Calculated properties

| Formula | Space group | Functional | Remark | Result |
|---|---|---|---|---|
| trigonal Ti2Nb4C3 | P-3m1, No. 164 | vdW-DF3-opt1 | - | near-Fermi-level density of states (DOS, window half-width ≈ 0.2 eV) 0.858 states/eV per atom |
| trigonal LaInCu2O4 | P-3m1, No. 164 | PBEsol | without LO-TO splitting | highest phonon wavenumber at q = 0 (without LO–TO splitting) 704 cm⁻¹ |